DFT results

formula & space group & system & theory & result \\
\hline
trigonal AcIrCoO₆ & #149 & neutral F at an interstitial site (Fᵢ), 27-atom cell & r²SCAN & spin polarisation near the Fermi level 9.49 %; net spin moment of the cell 5.575 μB; largest spin moment on one atom 1.277 μB \\
PdNi₂Zn₃ & - & (110) thin film, about 8 Å thick, with Mn for the outermost Ni & PBEsol & spin polarisation near the Fermi level -26.89 %; largest spin moment on one atom 3.470 μB \\